DFT results

When Ca on Ta's site in CaTa2O(P4O13)(P2O7) in C2/m (site 4g at 0 0.24 0) is calculated with r2SCAN with HSE06 band edges (remark: further charges may be stable), the ε(-/0) − Ev is 1.55 eV, the Ec − ε(-/0) is 3.26 eV, the ε(2-/-) − Ev is 1.87 eV, the Ec − ε(2-/-) is 2.95 eV, the ε(3-/2-) − Ev is 2.43 eV and the Ec − ε(3-/2-) is 2.39 eV. We ran HSE06 on the lithium–tin complex (Li(Zn)–Sn(In)) in InGaZnO4 (IGZO) in P2/m, #10 (alloy in an ordered configuration) and found that its ε(+/2+) − Ev is 0.10 eV, its Ec − ε(+/2+) is 2.88 eV, its ε(0/+) − Ev is 0.19 eV and its Ec − ε(0/+) is 2.79 eV. We ran r2SCAN with HSE06 band edges on fluorine incorporated on the oxygen sublattice (F(O)) in corundum-type indium oxide in R-3c, #167 (remark: Its formation energy is below zero at every Fermi level, so either the crystal takes up this defect in bulk, or a competing phase that would limit it isn't listed) and found that its ε(0/+) − Ev is 2.72 eV and its Ec − ε(0/+) is 0.02 eV. We ran HSE06 on the boron–vacancy complex (B(Si)–V(Si)) in β-silicon carbide (remark: B_Si–v_Si(+1) can rearrange into a lower defect; B_Si–v_Si(0) can rearrange into a lower defect; B_Si–v_Si can rearrange into a lower defect; at or just beyond a band edge in HSE06) and found that its ε(0/+) − Ev is 0.01 eV and its Ec − ε(0/+) is 2.22 eV. We ran HSE06 on fluorine incorporated on the oxygen sublattice (F(O)) in alpha-cristobalite germanium dioxide and found that its ε(-/+) − Ev is 3.93 eV and its Ec − ε(-/+) is 1.52 eV. When Al on Si's site next to a vacancy of O in α-quartz SiO2 in P3221 is calculated with r2SCAN, the ε(-/+) − Ev is 3.02 eV. When potassium incorporated on the barium sublattice (K(Ba)) in BaSc2Te4 (barium scandium telluride) in Pnma, #62 is calculated with HSE06, the ε(-/0) − Ev is 0.02 eV and the Ec − ε(-/0) is 1.02 eV. We ran HSE06 on lanthanum incorporated on the calcium sublattice (La(Ca)) in Ba-Ca-Bi compound Ba2CaBi2 in Cmc21, #36 and found that its ε(0/+) − Ev is 1.34 eV and its Ec − ε(0/+) is 0.02 eV. We ran r2SCAN with HSE06 band edges on silicon incorporated on the gallium sublattice (Si(Ga)) in Ga4HgP4Se in R3m, #160 (3a (0, 0, 0.8)) and found that its ε(0/+) − Ev is 1.62 eV and its Ec − ε(0/+) is 0.01 eV. When bromine incorporated on the selenium sublattice (Br(Se)) in spinel magnesium scandium selenide in Fd-3m, #227 is calculated with HSE06, the ε(0/+) − Ev is 2.00 eV and the Ec − ε(0/+) is 0.03 eV. When antisite barium on the tin sublattice (Ba(Sn)) in BaAg2SnSe4 (barium silver tin selenide) in I222, #23 is calculated with HSE06 (remark: further charges may be stable), the ε(-/0) − Ev is 0.03 eV, the Ec − ε(-/0) is 0.83 eV, the ε(2-/-) − Ev is 0.13 eV and the Ec − ε(2-/-) is 0.74 eV. We ran PBE0 on Ge on Al's site in alpha-Al2O3 in R-3c (remark: some electrons of Ge_Al(-3) may be the host's own) and found that its ε(3-/-) − Ev is 8.18 eV. When a native gallium interstitial (Ga(i)) in α-silver gallium oxide in R-3m, #166 is calculated with HSE06 (remark: further charges may be stable), the ε(2+/3+) − Ev is 0.25 eV, the Ec − ε(2+/3+) is 1.77 eV, the ε(+/2+) − Ev is 0.77 eV, the Ec − ε(+/2+) is 1.25 eV, the ε(0/+) − Ev is 1.98 eV and the Ec − ε(0/+) is 0.04 eV. When a phosphorus monovacancy (V(P)) in CdMgSi2P4 in I-4, #82 is calculated with r2SCAN with HSE06 band edges, the ε(-/0) − Ev is 1.45 eV and the Ec − ε(-/0) is 0.67 eV. We ran r2SCAN with HSE06 band edges on a cadmium monovacancy (V(Cd)) in PtCdGeO5 in C2/c, #15 (remark: further charges may be stable) and found that its ε(2-/-) − Ev is 0.93 eV and its Ec − ε(2-/-) is 1.44 eV. We ran r2SCAN with HSE06 band edges on Li on Mg's site in MgAl2O4 spinel in Fd-3m (remark: further charges may be stable) and found that its ε(-/0) − Ev is 1.87 eV and its Ec − ε(-/0) is 5.30 eV. When H vacancy in C9H10N4S2 in P-1 (site 2i at 0.13 0.06 0.0) is calculated with r2SCAN+rVV10 with HSE06 band edges (remark: further charges may be stable), the ε(-/0) − Ev is 2.96 eV and the Ec − ε(-/0) is 1.24 eV. When an interstitial hydrogen atom (H(i)) in SnCd2GeP4 in I-4, #82 is calculated with HSE06, the ε(0/+) − Ev is 1.40 eV and the Ec − ε(0/+) is 0.00 eV. When the magnesium–nitrogen complex (Mg(B)–N(B)) in hexagonal boron nitride is calculated with HSE06, the ε(+/2+) − Ev is 0.27 eV, the Ec − ε(+/2+) is 5.28 eV, the ε(0/+) − Ev is 1.87 eV, the Ec − ε(0/+) is 3.68 eV, the ε(-/0) − Ev is 3.49 eV and the Ec − ε(-/0) is 2.06 eV. We ran HSE06 on a native zirconium interstitial (Zr(i)) in Zr3O3N2 in Cm, #8 and found that its ε(3+/4+) − Ev is 2.35 eV, its Ec − ε(3+/4+) is 1.53 eV, its ε(2+/3+) − Ev is 2.63 eV and its Ec − ε(2+/3+) is 1.25 eV. When Mn on Ge's site in BeGeN2 in I-42d is calculated with HSE06, the ε(0/+) − Ev is 1.51 eV, the Ec − ε(0/+) is 2.95 eV, the ε(-/0) − Ev is 2.02 eV, the Ec − ε(-/0) is 2.44 eV, the ε(2-/-) − Ev is 2.89 eV and the Ec − ε(2-/-) is 1.57 eV. We ran r2SCAN with HSE06 band edges on an oxygen monovacancy (V(O)) in Dy(IO3)3 (dysprosium iodate) in P21/c, #14 (4e Wyckoff site, (x, y, z) = (0.22, 0.21, 0.82)) (remark: further charges may be stable; 4f levels left out) and found that its ε(+/2+) − Ev is 1.65 eV, its Ec − ε(+/2+) is 3.25 eV, its ε(0/+) − Ev is 2.07 eV and its Ec − ε(0/+) is 2.83 eV. When holmium incorporated on the zinc sublattice (Ho(Zn)) in hexagonal zinc telluride in P63mc, #186 is calculated with r2SCAN+rVV10 with HSE06 band edges (remark: 4f levels left out), the ε(-/+) − Ev is 1.81 eV, the Ec − ε(-/+) is 0.53 eV, the ε(3-/-) − Ev is 2.31 eV and the Ec − ε(3-/-) is 0.04 eV. When cobalt incorporated on the magnesium sublattice (Co(Mg)) in MgCu2SiTe3S in Cm, #8 is calculated with HSE06, the ε(-/0) − Ev is 1.09 eV and the Ec − ε(-/0) is 0.63 eV.